DFT results

the RuAl(110)/LaScO3(010) interface was studied in r2SCAN+rVV10, where its film–substrate separation equals 1.52 angstrom.
Within r2SCAN+rVV10 with HSE06 band edges, P63/mmc V2GaC(0001) on R3m InGaZnO4(11-20) (remark: this method failed a lab check: a barrier's change between two metals on one substrate) is found to have an n-type SBH of -0.18 eV and a p-type SBH of 3.16 eV.
Within r2SCAN+rVV10, Fddd TiSi2(001) on P-1 In4Sn3O12(001) (remark: this method failed a lab check: work of separation) is found to have an ideal work of separation of 2.29 J m⁻².
amorphous Al0.5Y0.5O1.29N0.14 on Ge was studied in dielectric-dependent PBE0 (remark: a learned potential made the glass; this method failed its lab check), where its theoretical dielectric film band gap (E_g) equals 5.481 eV.
the cubic Mg3P2(110)/cubic CoCr2O4(110) interface was studied in r2SCAN+rVV10, where its ideal work of separation equals 2.00 J m⁻², its shortest interatomic distance across the interface equals 1.98 angstrom and its interface dipole equals -0.49 eV.
Within r2SCAN with HSE06 band edges, Ti5Ge3 in contact with β-Ga2O3(001) (remark: this method failed its lab check) is found to have an n-type SBH of -0.04 eV and a p-type SBH of 4.22 eV.
Within DFT-HSE06, tetragonal ZnSnP2(100) on top of B3 BeTe(100), coincidence cell 2 (remark: not checked against measurements) is found to have an E_v(ZnSnP2) - E_v(BeTe) of 0.24 eV and an E_c(ZnSnP2) - E_c(BeTe) of -0.42 eV.
Within r2SCAN+rVV10 with HSE06 band edges, P42/mnm IrO2(110) on I4/mmm Sr3Ti2O7(001) (remark: this method failed a lab check: a barrier's change between two metals on one substrate) is found to have an n-type SBH of 1.23 eV and a p-type SBH of 2.23 eV.
TiPt8 on 6H-SiC(0001) was studied in r2SCAN with HSE06 band edges (remark: this method failed its lab check), where its n-type SBH equals 1.51 eV and its p-type SBH equals 1.40 eV.
Within r2SCAN+rVV10, the tetragonal TaO2(100)/cubic Sr3SnO(110) interface is found to have an ideal work of separation of 0.84 J m⁻², a shortest interatomic distance across the interface of 2.36 angstrom and a contact potential difference Φ(TaO2) − Φ(Sr3SnO) of 2.51 eV.
Within r2SCAN+rVV10, TaSe2Cl2 (2L) is found to have a k_n of 43.6 GPa/nm, an interfacial shear stiffness of 12.2 GPa/nm and a vdW gap between facing atomic planes of 2.230 angstrom.
C2/c CaGa4O7(100) on R3m MoS2(0001) was studied in r2SCAN+rVV10 with HSE06 band edges, where its E_v(CaGa4O7) - E_v(MoS2) equals -1.47 eV and its E_c(CaGa4O7) - E_c(MoS2) equals 1.60 eV.